First-principles data

With RPBE//r2SCAN+rVV10, we obtain for the etch step (*O)SiF3 + SF4(g) → *OSF3 + SiF4(g) (SF4 breaking the last Si-O back bond; once the site has reacted with 1 HF) on α-quartz SiO2(0001) with 9.7 geminal silanols per nm² (1.44 nm² cell) (remark: not checked against measurements; a better way to the gas may need less) a desorption energy of the gaseous product of -0.62 eV.